Formula, Space group, Method, Result
Y3Fe2Co4Si6, C2/m, r2SCAN meta-GGA, incompressibility 133 GPa
GaSiSb, P3, r²SCAN+rVV10, magnetic moment 0.00 μB per atom
Ga4O5, Pc, r2SCAN meta-GGA, ρ 5.64 g/cc; E_compound − E_competing phases 39 meV/atom; E_coh per atom 4.75 eV/atom
Hf2PS2, P6_3/mmc, r²SCAN+rVV10, magnetic moment 0.00 μB per atom
AgGa2ZrO6, Pc, r2SCAN meta-GGA, ρ 6.32 g/cc; E_compound − E_competing phases 81 meV/atom; E_coh per atom 5.26 eV/atom; DOS at the Fermi level 0.11 per eV per atom
AlAsS3, C2/m, r²SCAN+rVV10, formation energy -0.67 eV/atom
W3O5, P-1, r2SCAN meta-GGA, formation energy -1.85 eV/atom
Al2HfS5, I41/amd, r²SCAN+rVV10, ρ 4.06 g/cc; E_compound − E_competing phases 28 meV/atom; E_coh per atom 5.13 eV/atom
Y2MnBBi, Cmce, r²SCAN+rVV10, formation energy -0.55 eV/atom
SnCrF7, C2/c, r²SCAN+U+rVV10, calculated band-gap energy 2.61 eV
MgCu3Si4O12, P2/m, r²SCAN+U, formation energy -2.40 eV/atom
MAX-phase GaCr2N, -, r2SCAN meta-GGA, formation energy -0.46 eV/atom
MnMo2Hf, P3m1, r2SCAN meta-GGA, magnetic moment 0.00 μB per atom
Ru2Cr2O11, P-1, r²SCAN+U+rVV10, formation energy -1.25 eV/atom
Ba2Sn, Fm-3m, r2SCAN meta-GGA, ρ 4.37 g/cc; E_compound − E_competing phases 44 meV/atom; E_coh per atom 3.17 eV/atom
Ga2BaGeTe5, Pc, r2SCAN meta-GGA, ρ 5.16 g/cc; E_compound − E_competing phases 185 meV/atom; E_coh per atom 3.12 eV/atom; DOS at the Fermi level 0.04 per eV per atom